Calculated properties

## cubic Al3InAs4 (space group P-43m), substitutional I impurity at the As site, ordered alloy
DFT (r2SCAN) results
Bader charge of the I atom in charge state +2: -0.75 e
Bader charge of the I atom in charge state +1: -0.71 e
Bader charge of the I atom in charge state 0: -0.82 e

## alpha-arsenic triselenide, substitutional I impurity at the Se site, Wyckoff position 4e, coordinated by 2 As at 2.43 Å on average
r2SCAN+rVV10 results
Bader charge of the I atom in charge state +1: -0.15 e
Bader charge of the I atom in charge state 0: -0.23 e